Simulation summary

SrAg₂ (110) (Imma), 6.2 Å slab
functional: DFT-PBE
D(E) averaged from about 0.2 eV below to about 0.2 eV above EF: 0.412 states/eV per atom

rock-salt TaC (110) (Fm-3m), 9.5 Å slab
functional: optB88-vdW
D(E) averaged from about 0.2 eV below to about 0.2 eV above EF: 0.377 states/eV per atom

Ag₂CuSn (010) (P2₁/m), 4.6 Å slab
functional: DFT-PBE
D(E) averaged from about 0.2 eV below to about 0.2 eV above EF: 0.463 states/eV per atom

rock-salt InN (Fm-3m)
functional: PW91
D(E) averaged from about 0.2 eV below to about 0.2 eV above EF: 0.031 states/eV per atom

B2 RuSi (110), 16.6 Å slab
functional: DFT-PBE
remark: doubtful
D(E) averaged from about 0.2 eV below to about 0.2 eV above EF: 0.318 states/eV per atom

VP, (10-10)-cut slab, t ≈ 8 Å, outermost P atoms replaced with S
functional: DFT-PBEsol
D(E) averaged from about 0.2 eV below to about 0.2 eV above EF: 0.980 states/eV per atom
degree of spin polarisation around EF: 0.97 %
maximum local spin moment: 0.308 μ_B

BaN₂ (010) (C2/c), 6.5 Å slab
functional: optB88-vdW
D(E) averaged from about 0.2 eV below to about 0.2 eV above EF: 0.607 states/eV per atom

orthorhombic WTe₂, isolated sheet, 1 monolayer
functional: DFT-PBE
D(E) averaged from about 0.2 eV below to about 0.2 eV above EF: 0.161 states/eV per atom